Computed values

The point defect Vac_{Si}^× (next to 8 Mo and 2 Si) in TaVMo8Si6 (#5) (32-site supercell, all Δμ = 0 relative to the elemental phases) was studied in r²SCAN, where its E_f equals 2.4 eV.

Within MACE-MPA-0 (machine-learned potential), a neutral Ir-on-Co antisite in NbIrCo4 (F-43m) (24-atom cell, from the pure elements) is found to have an E_f of 0.2 eV.